Calculated properties

## Mo₅Ga₂C₃ (space group R3̄m)
DFT (r2SCAN) results
density: 8.543 g/cc
mean nearest-neighbour (NN) spacing: 2.242 angstrom
lattice parameter along the a axis: 3.065 angstrom
lattice parameter c: 46.96 angstrom
mean first-shell distance ⟨R⟩ for the Mo site: 2.136 angstrom

## Mo₆Al₂C (space group I4/mmm)
DFT (PBEsol) results
density: 8.223 g/cc
mean nearest-neighbour (NN) spacing: 2.225 angstrom
lattice parameter along the a axis: 6.049 angstrom
lattice parameter c: 7.082 angstrom
mean first-shell distance ⟨R⟩ for the Mo site: 2.072 angstrom

## CoV (space group Pm3̄m), uniaxial strain ε = +1% along [110]
DFT (PBEsol) results
density: 7.805 g/cc
mean nearest-neighbour (NN) spacing: 2.468 angstrom
shortest bond length from V to its first coordination sphere: 2.468 angstrom
distance from V to its farthest first-shell neighbor: 2.484 angstrom
mean transverse normal strain: -0.359 %

## C₁₄H₁₂N₂S₄ (space group P1̄)
r2SCAN+D3(BJ) results
density: 1.605 g/cc
mean nearest-neighbour (NN) spacing: 1.198 angstrom
lattice parameter along the a axis: 4.383 angstrom
unit-cell parameter b: 8.927 angstrom
lattice parameter c: 9.280 angstrom
mean first-shell distance ⟨R⟩ for the S site: 1.695 angstrom

## Pb3HgSSe3 (space group Pm)
hybrid DFT (HSE06) results
density: 6.734 g/cc
mean nearest-neighbour (NN) spacing: 2.773 angstrom
lattice parameter along the a axis: 6.309 angstrom
unit-cell parameter b: 4.523 angstrom
lattice parameter c: 9.430 angstrom
conventional unit-cell parameter β: 90.22 deg

## Cu₂CdGeSeS₃ (space group P1), P1-ordered, unlike-pair fraction 50%
hybrid DFT (HSE06) results
density: 4.844 g/cc
mean nearest-neighbour (NN) spacing: 2.313 angstrom
lattice parameter along the a axis: 6.682 angstrom
unit-cell parameter b: 6.701 angstrom
lattice parameter c: 7.869 angstrom

## Li₃Sn (space group Fm3̄m)
DFT (PBEsol) results
density: 3.369 g/cc
mean nearest-neighbour (NN) spacing: 2.816 angstrom
lattice parameter along the a axis: 6.504 angstrom
⟨d⟩ from the Li site to its 8 NNs: 2.816 angstrom

## SrPt₂Zn₃ (space group C2/m)
DFT (r2SCAN) results
density: 9.540 g/cc
mean nearest-neighbour (NN) spacing: 2.644 angstrom
lattice parameter along the a axis: 15.22 angstrom
unit-cell parameter b: 4.294 angstrom
lattice parameter c: 7.960 angstrom
conventional unit-cell parameter β: 115.6 deg

## Be₅Fe (space group F4̄3m), uniaxial strain ε = -1.5% along [001]
DFT (PBEsol) results
density: 3.481 g/cc
mean nearest-neighbour (NN) spacing: 2.140 angstrom
shortest bond length from Be to its first coordination sphere: 2.023 angstrom
distance from Be to its farthest first-shell neighbor: 2.501 angstrom
mean transverse normal strain: 0.344 %
measured: unstrained Be5Fe (phase not stated): density = 3.289 g/cm³ (X-ray density)

## Ca₂Mg₂SiGe (space group P2₁/m)
hybrid DFT (HSE06) results
density: 2.756 g/cc
mean nearest-neighbour (NN) spacing: 2.864 angstrom

## Zr₂HgAl (space group Amm2)
DFT (r2SCAN) results
density: 8.182 g/cc
mean nearest-neighbour (NN) spacing: 2.799 angstrom
lattice parameter along the a axis: 4.285 angstrom
unit-cell parameter b: 3.423 angstrom
lattice parameter c: 11.35 angstrom
shortest Hg nearest-neighbor distance: 2.684 angstrom

## CoNiSi (space group P6₃/mmc)
DFT (r2SCAN) results
density: 7.678 g/cc
mean nearest-neighbour (NN) spacing: 2.300 angstrom
lattice parameter along the a axis: 3.864 angstrom
lattice parameter c: 4.875 angstrom
⟨d⟩ from the Ni site to its 14 NNs: 2.527 angstrom

## Ta4N3 (space group I4/mmm)
DFT (r2SCAN) results
density: 15.38 g/cc
mean nearest-neighbour (NN) spacing: 2.169 angstrom
lattice parameter along the a axis: 4.387 angstrom
lattice parameter c: 8.594 angstrom
mean first-shell distance ⟨R⟩ for the Ta site: 2.199 angstrom

## neptunium monophosphide (NpP) (space group P6₃/mmc)
DFT (PBEsol) results
density: 10.48 g/cc
mean nearest-neighbour (NN) spacing: 2.774 angstrom
lattice parameter along the a axis: 4.032 angstrom
lattice parameter c: 6.035 angstrom
shortest Np nearest-neighbor distance: 2.774 angstrom

## SnSTe (space group P21/m)
r2SCAN+rVV10 results
density: 5.452 g/cc
mean nearest-neighbour (NN) spacing: 2.716 angstrom
lattice parameter along the a axis: 6.287 angstrom
unit-cell parameter b: 4.011 angstrom
lattice parameter c: 6.928 angstrom
conventional unit-cell parameter β: 103.9 deg

## Mn₂NiAl₂B₂ (space group Cmmm)
DFT (PBEsol) results
density: 5.939 g/cc
mean nearest-neighbour (NN) spacing: 2.112 angstrom
lattice parameter along the a axis: 2.838 angstrom
unit-cell parameter b: 17.10 angstrom
lattice parameter c: 2.813 angstrom
⟨d⟩ from the Ni site to its 8 NNs: 2.470 angstrom